Calculated properties

strontium hafnium oxide (Sr₂Hf₇O₁₆) (space group R3̄, no. 148) by DD-r²SCANH with spin-orbit coupling → calculated energy band gap 7.10 eV
AgReO4 (space group I41/a) by DD-r²SCANH with spin-orbit coupling → calculated energy band gap 4.04 eV
Cd2AuGaTe4 (space group I-42m) by HSE06 hybrid DFT → calculated energy band gap 0.88 eV
SrOsIrSi2 (space group I-4m2) by r2SCAN meta-GGA → calculated energy band gap 0.00 eV
rubidium copper tantalum telluride (Rb₂CuTaTe₄) (space group Fddd, no. 70) by r²SCAN+rVV10 → calculated energy band gap 1.11 eV
Pt₂GeP₂S (space group P2₁, no. 4) by HSE06 hybrid DFT → calculated energy band gap 1.42 eV
hafnium vanadium oxide (HfVO₃) (space group R3c, no. 161) by HSE06 hybrid DFT → calculated energy band gap 3.31 eV
platinum tin oxide (Pt₃SnO₈) (space group P2₁/c, no. 14) by r²SCANh → calculated energy band gap 1.72 eV
AlGe₈Sb (space group Pmn2₁, no. 31) by HSE06 hybrid DFT → calculated energy band gap 0.63 eV
Ag₂GeCl₆ (space group P3̄1m, no. 162) by r²SCAN+rVV10 → calculated energy band gap 0.31 eV
VO₂F (space group Cc, no. 9) by HSE06 hybrid DFT → calculated energy band gap 2.92 eV
Ca₂Bi₂TiTa₂O₁₂ (space group Pc, no. 7) by HSE06 hybrid DFT → calculated energy band gap 3.80 eV
hafnium tantalum oxide (HfTa₃O₆) (space group R3̄, no. 148) by HSE06 hybrid DFT → calculated energy band gap 2.07 eV
gold gallium oxide (AuGaO₂) (space group P6₃/mmc, no. 194) by r2SCAN meta-GGA → calculated energy band gap 0.27 eV
zinc gold gallium telluride (Zn₂AuGaTe₄) (space group I4̄2m, no. 121) by HSE06 hybrid DFT → calculated energy band gap 1.24 eV
Rh2WO6 (space group P312) by r²SCAN+U → calculated energy band gap 1.26 eV